At the HSE06 ΔSCF on r2SCAN geometries level, a Zn atom (neighbours O at 1.97, 1.97, 1.98 and 2.01 Å; nearest metal Zn at 2.84 Å; 2.41 Å from the defect) at interstitial H (charge +1; as a hydroxyl; nearest metals Zn at 2.4 Å, In at 2.5 Å, In at 2.6 Å, In at 2.7 Å and In at 3.0 Å) in amorphous In-Ga-Zn oxide (In:Ga:Zn = 5:1:6) (remark: not checked against measurements; a learned potential made the glass; the structure isn't a minimum in HSE06; without the cell's charged background, about 0.2 eV higher per unit of positive charge) shows a core-level Zn 2p binding-energy shift (relative to its element's mean in the defect-free film) of 0.24 eV.

According to r2SCAN ΔSCF, a Zn atom (neighbours O at 1.97, 2.03, 2.03, 2.12 and 2.31 Å; nearest metal Zn at 2.99 Å; 2.79 Å from the defect) at an O vacancy (charge +2; the missing O was bonded to 4 In; nearest metals In at 2.3 Å, In at 2.4 Å, In at 2.4 Å, Zn at 2.8 Å and In at 3.3 Å) in amorphous phase of In-Ga-Zn-O with 1:1:2 cation stoichiometry (remark: not checked against measurements; a learned potential made the glass; includes a lasting rearrangement of the glass; without the cell's charged background, about 0.2 eV higher per unit of positive charge) has a core-level Zn 2p binding-energy shift (relative to its element's mean in the defect-free film) of 0.30 eV.

According to r2SCAN ΔSCF, a Zn atom (neighbours O at 1.90, 1.97 and 1.99 Å; H at 1.66 Å; nearest metal Zn at 2.63 Å; 1.66 Å from the defect) at an O vacancy holding one H (charge +1; as H on metal; the missing O was bonded to 2 In and 2 Zn; nearest metals Zn at 1.8 Å, In at 2.2 Å, In at 2.2 Å, Zn at 2.9 Å and Zn at 3.5 Å) in amorphous phase of In-Ga-Zn-O with 5:1:3 cation stoichiometry (remark: not checked against measurements; a learned potential made the glass; without the cell's charged background, about 0.2 eV higher per unit of positive charge) has a core-level Zn 2p binding-energy shift (relative to its element's mean in the defect-free film) of 0.41 eV.

According to LAK ΔSCF on r2SCAN geometries, a metal with a share of the trapped electrons at an O vacancy (charge 0) in amorphous In-Zn oxide (In:Zn = 1:3) (remark: not checked against measurements; a learned potential made the glass; some sites may ionize in a larger cell; some sites aren't minima in HSE06; some sites include a lasting rearrangement of the glass) has a core-level Zn 2p binding-energy shift (relative to its element's mean in the defect-free film, mean over 16 sites where that is Zn) of 0.04 eV, a core-level Zn 2p binding-energy shift (relative to its element's mean in the defect-free film, lowest of 16 sites where that is Zn) of -0.35 eV, a core-level Zn 2p binding-energy shift (relative to its element's mean in the defect-free film, highest of 16 sites where that is Zn) of 0.52 eV and a scatter (1σ) of the core-level Zn 2p binding-energy shift (over 16 sites where that is Zn) of 0.25 eV.

According to r2SCAN ΔSCF, a Zn atom (neighbours O at 1.94, 2.01 and 2.04 Å; H at 1.68 Å; nearest metal In at 2.94 Å; 1.68 Å from the defect) at an O vacancy holding one H (charge -1; as H on metal; the missing O was bonded to 3 In and 1 Zn; nearest metals In at 1.7 Å, Zn at 1.7 Å, In at 2.1 Å, In at 2.5 Å and Ga at 3.6 Å) in InGaZnO$_4$ (amorphous) (remark: not checked against measurements; a learned potential made the glass; it may ionize in a larger cell; metals trap two of the electrons, and in HSE06 such forms are almost never as stable as charge +1; without the cell's charged background, about 0.2 eV higher per unit of positive charge) has a core-level Zn 2p binding-energy shift (relative to its element's mean in the defect-free film) of -0.17 eV.

At the r2SCAN ΔSCF level, a Zn atom (neighbours O at 1.91, 1.97, 2.00 and 2.07 Å; nearest metal Zn at 2.92 Å; 2.37 Å from the defect) at interstitial H (charge +1; as a hydroxyl; nearest metals Zn at 2.4 Å, Zn at 2.4 Å, In at 2.5 Å, In at 2.6 Å and Ga at 2.7 Å) in amorphous phase of In-Ga-Zn-O with 2:1:2 cation stoichiometry (remark: not checked against measurements; a learned potential made the glass; without the cell's charged background, about 0.2 eV higher per unit of positive charge) shows a core-level Zn 2p binding-energy shift (relative to its element's mean in the defect-free film) of 0.51 eV.

At the LAK ΔSCF on r2SCAN geometries level, a Zn atom (with a share of the trapped electrons; neighbours O at 1.93 and 2.16 Å; nearest metal Zn at 2.41 Å; 1.53 Å from the defect) at an O vacancy with one H 2.2 Å away (charge -1; as H on metal; the missing O was bonded to 1 Ga and 3 Zn; the metals nearest to the vacant site are Zn at 1.5 Å, Zn at 1.9 Å, Zn at 2.1 Å, Ga at 2.3 Å and Ga at 3.4 Å) in amorphous oxide of Ga and Zn in the atomic ratio 1:1 (remark: not checked against measurements; a learned potential made the glass; the structure isn't a minimum in HSE06; metals trap two of the electrons; without the cell's charged background, about 0.2 eV higher per unit of positive charge) shows a core-level Zn 2p binding-energy shift (relative to its element's mean in the defect-free film) of 0.02 eV.

At the r2SCAN ΔSCF level, a Zn atom (neighbours O at 1.91, 1.93, 1.96 and 2.15 Å; nearest metal Zn at 3.05 Å) in amorphous In-Zn oxide (In:Zn = 5:1) (defect-free, quenched sample 6) (remark: not checked against measurements; a learned potential made the glass) shows a core-level Zn 2p binding-energy shift (relative to its element's mean in the defect-free film) of -0.17 eV.

At the r2SCAN ΔSCF level, a Zn atom (neighbours O at 1.97, 2.02, 2.03 and 2.10 Å; nearest metal Ga at 2.86 Å; 3.79 Å from the defect) at an O vacancy (charge +2; the missing O was bonded to 1 Ga and 3 Zn; nearest metals Ga at 2.1 Å, Zn at 2.4 Å, Zn at 2.4 Å, Zn at 2.6 Å and Zn at 3.3 Å) in amorphous oxide of Ga and Zn in the atomic ratio 1:2 (remark: not checked against measurements; a learned potential made the glass; includes a lasting rearrangement of the glass; without the cell's charged background, about 0.2 eV higher per unit of positive charge) shows a core-level Zn 2p binding-energy shift (relative to its element's mean in the defect-free film) of 0.31 eV.

According to LAK ΔSCF on r2SCAN geometries, a Zn atom (neighbours O at 1.94, 2.00 and 2.01 Å; H at 1.74 Å; nearest metal Zn at 2.74 Å; 1.74 Å from the defect) at an O vacancy holding one H (charge +1; as H on metal; the missing O was bonded to 2 In and 1 Zn; nearest metals Zn at 2.0 Å, In at 2.1 Å, In at 2.5 Å, Zn at 2.8 Å and Zn at 3.2 Å) in amorphous In-Zn oxide (In:Zn = 1:5) (remark: not checked against measurements; a learned potential made the glass; without the cell's charged background, about 0.2 eV higher per unit of positive charge) has a core-level Zn 2p binding-energy shift (relative to its element's mean in the defect-free film) of 0.26 eV.

According to r2SCAN ΔSCF, a metal with a share of the trapped electrons at an O vacancy (charge 0) in amorphous Ga-Zn oxide (Ga:Zn = 2:1) (remark: not checked against measurements; a learned potential made the glass; some sites include a lasting rearrangement of the glass) has a core-level Zn 2p binding-energy shift (relative to its element's mean in the defect-free film, mean over 9 sites where that is Zn) of 0.32 eV, a core-level Zn 2p binding-energy shift (relative to its element's mean in the defect-free film, lowest of 9 sites where that is Zn) of 0.03 eV, a core-level Zn 2p binding-energy shift (relative to its element's mean in the defect-free film, highest of 9 sites where that is Zn) of 0.76 eV and a scatter (1σ) of the core-level Zn 2p binding-energy shift (over 9 sites where that is Zn) of 0.26 eV.

At the LAK ΔSCF on r2SCAN geometries level, a Zn atom (neighbours O at 1.98, 2.04, 2.05 and 2.07 Å; nearest metal Ga at 2.86 Å; 2.27 Å from the defect) at an O vacancy (charge +2; the missing O was bonded to 1 In, 1 Ga and 2 Zn; nearest metals Zn at 2.1 Å, Zn at 2.3 Å, In at 2.4 Å, Ga at 2.4 Å and Zn at 3.3 Å) in amorphous In-Ga-Zn oxide (In:Ga:Zn = 2:1:3) (remark: not checked against measurements; a learned potential made the glass; without the cell's charged background, about 0.2 eV higher per unit of positive charge) shows a core-level Zn 2p binding-energy shift (relative to its element's mean in the defect-free film) of 0.65 eV.

According to HSE06 ΔSCF on r2SCAN geometries, a Zn atom (neighbours O at 1.97, 2.04 and 2.04 Å; H at 1.58 Å; nearest metal Zn at 2.76 Å; 1.58 Å from the defect) at an O vacancy holding one H (charge -1; as H on metal; the missing O was bonded to 1 In and 2 Zn; nearest metals Zn at 1.8 Å, In at 2.4 Å, Zn at 2.4 Å, In at 3.4 Å and Zn at 3.7 Å) in amorphous In-Zn oxide (In:Zn = 1:1) (remark: not checked against measurements; a learned potential made the glass; it may ionize in a larger cell; metals trap two of the electrons, and in HSE06 such forms are almost never as stable as charge +1; without the cell's charged background, about 0.2 eV higher per unit of positive charge) has a core-level Zn 2p binding-energy shift (relative to its element's mean in the defect-free film) of 0.16 eV.

According to r2SCAN ΔSCF on HSE06 geometries, a Zn atom (bonded to 2 O at 1.96 to 2.06 Å and 1 Hf at 3.06 Å; 1.5 Å from the defect's centre; 1.0 Å into the amorphous In3GaZn2O8 from the interface) at an O vacancy (charge 0; 0.1 Å into the amorphous HfO2 from the interface) in a stack of amorphous HfO$_2$/amorphous In$_3$GaZn$_2$O$_8$ heterostructure (remark: atoms' shifts narrowly missed their lab check; one small model of the interface) has a core-level Zn 2p binding-energy shift (relative to the mean line inside the amorphous In3GaZn2O8 without the defect) of -0.53 eV.

According to r2SCAN ΔSCF on HSE06 geometries, a Zn atom (bonded to 4 O at 1.92 to 2.20 Å; 2.9 Å from the defect's centre; 1.8 Å into the amorphous In3GaZn2O8 from the interface) at an In vacancy with added H (charge 0; 1.7 Å into the amorphous In3GaZn2O8 from the interface) in a stack of amorphous Al$_2$O$_3$/amorphous In$_3$GaZn$_2$O$_8$ heterostructure (remark: atoms' shifts narrowly missed their lab check; one small model of the interface) has a core-level Zn 2p binding-energy shift (relative to the same atom without the defect) of 0.09 eV.

At the HSE06 ΔSCF on r2SCAN geometries level, a Zn atom (neighbours O at 1.98, 2.02, 2.06 and 2.19 Å; H at 1.85 Å; nearest metal Ga at 2.87 Å; 1.75 Å from the defect) at an O vacancy holding two H (charge 0; as two H on metals; the missing O was bonded to 1 In, 2 Ga and 1 Zn; nearest metals Ga at 1.7 Å, Zn at 1.8 Å, In at 2.2 Å, Ga at 3.1 Å and In at 3.7 Å) in amorphous phase of In-Ga-Zn-O with 2:1:1 cation stoichiometry (remark: not checked against measurements; a learned potential made the glass) shows a core-level Zn 2p binding-energy shift (relative to its element's mean in the defect-free film) of 0.37 eV.

At the LAK ΔSCF on r2SCAN geometries level, a Zn atom (neighbours O at 1.79, 1.82 and 2.11 Å; nearest metal Zn at 3.02 Å; 2.32 Å from the defect) at an O vacancy (charge +2; the missing O was bonded to 5 Zn; nearest metals Zn at 2.3 Å, Zn at 2.3 Å, Zn at 2.4 Å, Zn at 2.6 Å and Zn at 2.7 Å) in amorphous oxide of Ga and Zn in the atomic ratio 1:5 (remark: not checked against measurements; a learned potential made the glass; includes a lasting rearrangement of the glass; without the cell's charged background, about 0.2 eV higher per unit of positive charge) shows a core-level Zn 2p binding-energy shift (relative to its element's mean in the defect-free film) of 0.92 eV.

According to HSE06 ΔSCF on r2SCAN geometries, a Zn atom (neighbours O at 1.88, 1.97, 2.01 and 2.09 Å; nearest metal Zn at 2.83 Å) in amorphous In-Ga-Zn oxide (In:Ga:Zn = 1:4:1) (defect-free, quenched sample 4) (remark: not checked against measurements; a learned potential made the glass) has a core-level Zn 2p binding-energy shift (relative to its element's mean in the defect-free film) of -0.10 eV.

At the HSE06 ΔSCF on r2SCAN geometries level, the sulfur-zinc pair (S$_\text{N}$–Zn$_\text{Ga}$) in wurtzite gallium nitride (P6$_3$mc, No. 186) (charge 0, atom: Zn with 3 N at 1.97 Å and 1 S at 2.27 Å, part of the defect) (remark: such values missed their lab check, which had only other elements) shows a core-level Zn 2p binding-energy shift (relative to Zn on Ga's site at charge -1) of 0.83 eV.